First-principles data

Task: estimate the PBEsol result for Hg2Se7Zn5 (#119) (remark: doubtful: the gap is so narrow that the bands may be inverted).
Answer: harmonic mean of the directional hole effective masses 0.096 m_0

Q: What does r2SCAN give for InN8ScY6 (#12) (under biaxial strain of -1% in the (001) plane)?
A: The volume is 13.8 Å³ per atom.

Q: What does MACE-MPA-0 (machine-learned potential) give for Mn6SSeTe4 (#156)?
A: The formation energy from the elements is -0.22 eV atom⁻¹.

Q: What does BLYP give for AgLaO2 (R-3m)?
A: The formation energy from the elements is -2.43 eV atom⁻¹.

Task: estimate the PBEsol result for SnMg2F6 (P-62m) (+1% uniaxial strain along [0001], other dimensions held) (remark: without LO-TO splitting).
Answer: top zone-centre optical mode 450 1/cm

Q: What does SevenNet-0 (machine-learned potential) give for NiAuSn6 (R-3)?
A: The K_0 is 58 GPa.

Q: What does HSE06 give for CdCu4Zr (#216) (keeping the ZrCu4Zn lattice)?
A: The calculated energy gap is 0.00 eV.

Task: estimate the PET-OMat-S (machine-learned potential) result for V5RhIn2 (P-4m2) (+3% shear strain between [100] and [001]).
Answer: energy difference ΔE with respect to the unstrained lattice 1.343 meV atom⁻¹ and σ_shear 0.938 GPa

Q: What does r2SCAN give for CuGe6Pt3 (#166) (keeping the Pt3CuSi6 lattice)?
A: The average nearest-neighbour interatomic distance is 2.461 Å and the Ge-site bond distance averaged over the first neighbor shell is 2.704 Å.

Task: estimate the vdW-DF-cx result for GaLi3 (#225).
Answer: density of states within about 0.2 eV of the Fermi energy 0.392 states/eV per atom and mean Fermi speed 8.168 10⁵ m/s

Task: estimate the PBEsol result for GaMnRuZn (#216) (tetrahedral spin order).
Answer: net magnetization 0.00 μB per atom

Task: estimate the r2SCAN result for CaSnZn2O4 (P2/m).
Answer: mean distance d_avg of the 6 nearest atoms from the Ca site 2.394 Å